Calculated properties

formula & space group & functional & B$_0$ [GPa] & experiment \\
\hline
Co2 Ge2 La2 N1 & C2/m, monoclinic & PBEsol & 104 & - \\
As1 F5 Fr2 O1 & I4mm, tetragonal & PBEsol & 17 & - \\
ScFe2SiC & Cmcm & r2SCAN & 202 & - \\
Mg3Pd5AuZn3 & Imm2 & r2SCAN & 128 & - \\
ordered IrAl$_{0.5}$In$_{0.5}$O$_4$ & P$\bar{1}$, triclinic & MACE-MPA-0 (machine-learned potential) & 187 & - \\
Mg2Cd2TeS3 & Cm & r2SCAN & 53 & - \\
Ge2 In3 Mg3 Ni1 & P$\bar{6}$2m, hexagonal & PBEsol & 65 & - \\
Au1 Pd3 Sr4 Zn4 & Pm, monoclinic & PET-OMat-S (machine-learned potential) & 49 & - \\
BaAuIn2Ge & I4mm & PET-OMAD-S (machine-learned potential) & 54 & - \\
Cu1 La2 Mg4 Pt1 & Amm2, orthorhombic & PBEsol & 58 & - \\
Co8 Ge4 Li1 Zn3 & I4/mmm, tetragonal & PET-OMat-S (machine-learned potential) & 149 & - \\
spinel germanium nitride & - & PBEsol & 235 & bulk modulus 296 GPa (γ) \\
Br2 Cd1 I4 In1 Rb1 & C2, monoclinic & PBEsol & 12 & - \\
Ga5ScN6 & C2/m & PET-MAD-S 1.6 (machine-learned potential) & 245 & - \\
As1 In3 S2 & Immm, orthorhombic & PET-MAD-S 1.6 (machine-learned potential) & 55 & - \\
Mn5 Nb4 V1 & P4/mmm, tetragonal & PBEsol & 242 & - \\
Ag2AuSn & Cmcm & PET-OMat-S (machine-learned potential) & 77 & - \\
Cd1 Zr3 & Fmmm, orthorhombic & PBEsol & 102 & - \\
Ni3 Pt2 Y1 & P6/mmm, hexagonal & r2SCAN & 175 & - \\
Br2 Cl4 Cs2 S1 & I4/mmm, tetragonal & PBEsol & 12 & - \\
Hf1 Ir9 Nb2 & P$\bar{3}$m1, trigonal & r2SCAN & 326 & - \\
Y4NiPd2PtAs4 & Pm & MACE-MPA-0 (machine-learned potential) & 102 & - \\
La1 Ni4 Y2 Zn2 & C2/m, monoclinic & SevenNet-0 (machine-learned potential) & 85 & - \\
Mg2 Ni1 Rh1 Sb2 & Ibam, orthorhombic & MACE-MPA-0 (machine-learned potential) & 68 & - \\